Q: What does GGA-PBE give for orthorhombic Y₃NbO₇ (Cmcm) (remark: doubtful)?
A: The electron effective mass is 1.63 m_0.

Task: estimate the GGA-PBE result for monoclinic Zr₃Si₃N₈ (Pm) (remark: doubtful).
Answer: electron effective mass 0.79 m_0

Task: estimate the GGA-PBE result for trigonal Au₃CdSn (P3m1) (+3.6% shear strain between [11-20] and [0001]).
Answer: DOS within ~0.2 eV of E_F 0.288 states/eV per atom

Task: estimate the GGA-PBE result for tetragonal hafnium germanate (P4̄2₁m) (remark: doubtful: it includes the strain energy of another functional's geometry).
Answer: E_form -2.47 eV/atom

Q: What does PET-OMat-S (machine-learned potential) give for monoclinic ordered Ta₀.₅Nb₀.₅Mo (C2/m)?
A: The min. optical phonon freq. at Γ (imag. as negative) is 139.9 cm^-1.

Task: estimate the GGA-PBEsol result for hexagonal ordered Ge₁.₅Si₁.₅N₄ (P6̄).
Answer: electron effective mass 0.37 m_0

Q: What does GGA-PBE give for GeSi2N4 (Pm) (+1.5% biaxial strain in the (100) plane, other dimensions held)?
A: The average distance from each atom to its closest neighbor is 1.773 angstrom, the shortest Ge–X distance (X in the first shell) is 1.837 angstrom and the first-shell Ge bond distance (max.) is 1.884 angstrom.

Task: estimate the PET-OMat-S (machine-learned potential) result for tetragonal Ba₂HgCuO₄ (P4/mmm) (+1.6% biaxial strain in the (100) plane).
Answer: strain-induced change in total energy 3.560 meV per atom and avg. in-plane stress (+ = tension) 1.871 GPa

Q: What does SevenNet-0 (machine-learned potential) give for orthorhombic WTi₂VO₈ (C222) (+1.2% uniaxial strain along [010]) (remark: doubtful: it relaxed to a cell whose proportions differ from the given one's by over 8%)?
A: The strain-induced change in total energy is 0.511 meV per atom and the uniaxial stress σ (positive in tension) is 1.120 GPa.

Q: What does DFT-LDA give for cubic Ti₃In (Pm3̄m) (remark: without LO-TO splitting)?
A: The ω_max(Γ) is 252 cm^-1.

Task: estimate the HSE06 hybrid DFT result for tetragonal Pb₂CuTeO₆ (I4/m) (-1% biaxial strain in the (001) plane).
Answer: total magnetic moment per atom 0.10 μ_B/atom

Task: estimate the GGA-PBEsol result for trigonal Cd₅ZnS₆ (P3m1) (-0.5% biaxial strain in the (0001) plane).
Answer: strain-induced change in total energy 0.365 meV per atom and avg. in-plane stress (+ = tension) -0.493 GPa